First-principles data

Formula; System; Functional; Remark; Effective coordination number CN_eff for cation plane 7, starting from the surface with positive polarization charge; Effective coordination number CN_eff for cation plane 8, starting from the surface with positive polarization charge; Effective coordination number CN_eff for cation plane 9, starting from the surface with positive polarization charge; Effective coordination number CN_eff for cation plane 10, starting from the surface with positive polarization charge; Effective coordination number CN_eff for cation plane 11, starting from the surface with positive polarization charge; Effective coordination number CN_eff for cation plane 12, starting from the surface with positive polarization charge
freestanding Hf0.5Zr0.5O2 membrane with (001) faces and 12 cation layers, derived from the polar oIII polymorph (Pca2_1); bulk Ps along c, interleaved Hf and Zr atomic layers, nothing adsorbed, faces named from the direction of Ps as cut; r2SCAN+rVV10; "not checked against measurements; the film left that phase as it relaxed, and what it became depends on the search"; 6.4; 6.6; 6.6; 6.6; 6.3; 4.9